Simulation summary

RPBE//r2SCAN+rVV10 gives the reaction Hf(OCH3)3* + F* + Si(CH3)3(OCH3)(g) → Hf(OCH3)4* + SiF(CH3)3(g) at the added Hf atom (originally bonded to 6 F) on HfF4(100) with a single HfF4 unit added (surface unit cell of 1.52 nm²) (remark: not checked against measurements) a reaction energy of the ligand's uptake of 0.65 eV.
rev-vdW-DF2//r2SCAN+rVV10 predicts that the reaction Zr* + PEt3(g) → Zr(PEt3)* at a top Zr atom (originally bonded to 6 F) on β-phase ZrF4(100) (surface unit cell of 1.54 nm²) (remark: not checked against measurements) has a reaction energy of the ligand's uptake of -1.58 eV.
ωB97M-V//r2SCAN+rVV10 predicts that the reaction Al(HCOO)2* + F* + HCOOH(g) → Al(HCOO)3* + HF(g) at a top Al atom (originally bonded to 6 F) on α-AlF3(01-12), six-coordinated site (surface unit cell of 1.92 nm²) (remark: not checked against measurements; a state may be metastable) has a reaction energy of the ligand's uptake of 0.16 eV.
HSE06-D3(BJ)//r2SCAN+rVV10 predicts that the reaction Hf(acac)2* + F* + Sn(acac)2(g) → Hf(acac)3* + SnF(acac)(g) at a top Hf atom (originally bonded to 6 F; already out on the surface, 6.3 Å from its lattice site) on fluorinated (-111) facet of m-HfO2 carrying 18.3 F per square nanometre (with surface reconstruction, 1.31 nm² surface cell) (remark: not checked against measurements; crowded by its periodic images; the surface has many rebuilt forms, and lower ones may exist; the surface is metastable, as it has a lower form) has a reaction energy of the ligand's uptake of -0.38 eV.
RPBE//r2SCAN+rVV10 predicts that the reaction Zn* + F* + CH3OH(g) → Zn(OCH3)* + HF(g) at the added Zn atom (originally bonded to 5 F) on ZnF2(110) with a single ZnF2 unit added (surface unit cell of 1.65 nm²) (remark: not checked against measurements) has a reaction energy of the ligand's uptake of 0.34 eV.
r2SCAN+rVV10 gives the reaction Sc(PEt3)* + PEt3(g) → Sc(PEt3)2* at a top Sc atom (originally bonded to 5 F) on ScF3(100) at its fivefold site (surface unit cell of 1.62 nm²) (remark: not checked against measurements; a state may be metastable; includes a rearrangement of the surface) a reaction energy of the ligand's uptake of 0.29 eV.